Computed values

niobium monocarbide in Fm3̄m, no. 225, Sn in solid solution, rich limits set by the pure elements or spontaneous vacancies, ignoring other compounds by optB86b-vdW on r2SCAN geometries (remark: the same calculation in r2SCAN missed its lab check; this route is in doubt) => equilibrium activation energy for diffusion by the Nb vacancy mechanism, relative to its most stable site (Nb-rich limit) 8.35 eV, equilibrium activation energy Q for diffusion via C vacancies in the Nb-rich limit, measured from its lowest-energy site 5.56 eV, equilibrium activation energy Q for diffusion via Nb vacancies in the C-rich limit, measured from its lowest-energy site 8.22 eV, equilibrium activation energy for diffusion by the C vacancy mechanism, relative to its most stable site (C-rich limit) 5.93 eV
niobium nitride in P6̄m2, no. 187, Ni in solid solution, rich limits set by the pure elements or spontaneous vacancies, ignoring other compounds by optB86b-vdW on r2SCAN geometries (remark: the same calculation in r2SCAN missed its lab check) => equilibrium activation energy for diffusion by the Nb vacancy mechanism, relative to its most stable site (Nb-rich limit) 5.93 eV, equilibrium activation energy Q for diffusion via N vacancies in the Nb-rich limit, measured from its lowest-energy site 4.78 eV, equilibrium activation energy Q for diffusion via Nb vacancies in the N-rich limit, measured from its lowest-energy site 3.26 eV, equilibrium activation energy for diffusion by the N vacancy mechanism, relative to its most stable site (N-rich limit) 12.79 eV